Calculated properties

According to the RPA on the volume (on r2SCAN's orbitals), strontium titanium oxide (Sr2Ti3O8) in C2/m has a V0 (RPA) of 13.30 Å³ per atom.

At the DFT-r2SCAN level, the Mn-Ni-Ga compound MnNi3Ga in C2/c shows a rigidity modulus of 61 GPa and an elastic modulus of 164 GPa.

At the DFT-r2SCAN level, the (112) face of Ta-Ni-Ru compound Ta5NiRu6 in Immm (no spin) shows a surface energy per unit area of 2.55 J m-2.

According to DFT-r2SCAN, cerium thorium nitride (CeThN2) in R-3m (no spin) has a bulk modulus B of 164 GPa.